Simulation summary

HSE06 predicts that Ge2MgS2Te [P3m1] has a calculated band gap of 0.87 eV.
DD-RSH-CAM predicts that CsKH2I4 [I422] (at 1.5 GPa) has a calculated band gap of 5.78 eV.
HSE12s gives RuCuAg2 [I-4m2] a calculated band gap of 0.00 eV.
r²SCAN gives Ir2TaMg [Fm-3m] a calculated band gap of 0.00 eV.